Calculated properties

* In2GeSiO7 [Cm], +1.5% uniaxial strain along [100]: PBE+D3(BJ) mean electron mass 0.30 m_e
* calcium titanium tin oxide Ca2TiSnO6 [R3m]: GGA-PBEsol (remark: doubtful) mean electron mass 1.70 m_e
* NaLiTaNbO6 [C2], -1.5% uniaxial strain along [001]: LDA (remark: doubtful) mean electron mass 2.82 m_e
* Pb2Zn2Se2TeS [P3m1]: optB88-vdW mean electron mass 0.39 m_e
* lead bismuth tantalum oxide Pb2BiTaO6 [Amm2], -0.5% isotropic strain within the (001) plane: GGA-PBEsol mean electron mass 0.52 m_e
* ordered YIn0.5Ga0.5O3 [P-6m2]: GGA-PBE mean electron mass 0.38 m_e
* YSc2InN4 [R3m], -1.2% biaxial strain in the (0001) plane: LDA mean electron mass 0.38 m_e
* orthorhombic ZnSiN2 [Pna21], +0.5% isotropic strain within the (001) plane: TPSS mean electron mass 0.34 m_e
* SiO2 [C2/c], +1.5% axial strain in the [001] direction: GGA-PBE mean electron mass 0.55 m_e; vs expt.: SiO2 (amorphous): electron mass = 0.5 m_e (film, tunnelling effective mass, thermally grown thin oxide, Fowler-Nordheim tunnelling)
* indium gallium aluminum nitride InGaAlN3 [Cm], +2.4% biaxial (010) strain at constant perpendicular cell length: GGA-PBE mean electron mass 0.13 m_e
* Pb3ZrTi2O9 [Pm], -1.5% uniaxial strain along [010]: GGA-PBEsol (remark: doubtful) mean electron mass 1.03 m_e
* BN [P-6m2], +3% biaxial strain in the (0001) plane: GFN1-xTB (tight binding) (remark: doubtful) mean electron mass 1.57 m_e
* lead hafnium oxide PbHfO3 [Pm-3m], at the lattice parameters of PbTiO3: GGA-PBE mean electron mass 0.25 m_e
* ordered Ga0.5Al1.5O3 [R3], +2.4% isotropic strain within the (0001) plane: GGA-PBE mean electron mass 0.34 m_e
* scheelite SrWO4 [I41/a], +3.6% uniaxial strain along [001], other dimensions held: mBJ (remark: doubtful) mean electron mass 4.12 m_e
* InB5N6 [Cm]: LAK mean electron mass 0.61 m_e
* magnesium lanthanum lutetium sulfide MgLaLuS4 [I4mm]: r2SCAN+rVV10 mean electron mass 0.52 m_e
* MoSeTe [P-6m2], +1.5% isotropic strain within the (0001) plane: GGA-PBEsol (remark: doubtful: the gap is so narrow that the bands may be inverted) mean electron mass 0.70 m_e
* cesium barium bromide Cs4BaBr6 [R-3c], +1.2% axial strain in the [11-20] direction: r²SCAN mean electron mass 0.40 m_e
* In2Al5AsSb4P2 [Cm], -1% axial strain in the [100] direction: GGA-PBEsol mean electron mass 0.11 m_e
* TiSi4C5 [P3m1]: GFN1-xTB (tight binding) mean electron mass 2.24 m_e
* calcium tin hafnium oxide CaSnHf2O6 [Amm2]: r²SCAN mean electron mass 0.83 m_e
* ordered ScIn0.5Ga0.5O3 [Cm], -0.75% axial strain in the [010] direction: GGA-PBE mean electron mass 0.46 m_e
* potassium lithium tin nitride KLiSnN2 [P-4m2], +0.5% isotropic strain within the (100) plane: r²SCAN mean electron mass 0.22 m_e
* zinc telluride ZnTe [P63mc], +1.5% axial strain in the [11-20] direction: GLLB-SC mean electron mass 0.11 m_e; vs expt.: unstrained ZnTe (phase not stated): electron mass = 0.122 m_e (3.5 K, cyclotron resonance)
* hafnium tin telluride HfSnTe4 [I-4], +1.2% isotropic strain within the (001) plane: GGA-PBEsol (remark: doubtful: the gap is so narrow that the bands may be inverted) mean electron mass 0.65 m_e
* LiHgPO4 [Pnma]: GGA-PBE mean electron mass 0.42 m_e
* yttrium hafnium titanium oxide Y2HfTiO7 [Cm], -1% isotropic strain within the (010) plane: LDA+U mean electron mass 2.41 m_e
* ordered Ge0.25Si0.75O2 [Cmmm]: GGA-PBE mean electron mass 0.43 m_e
* VSeTe, sheet: r2SCAN+rVV10 mean electron mass 0.79 m_e
* wurtzite MgTe [P63mc]: GGA-PBEsol mean electron mass 0.17 m_e
* ordered BaZr0.5Ti0.5O3 [P4/mmm], pressurized to 2 GPa: r²SCAN (remark: doubtful) mean electron mass 0.72 m_e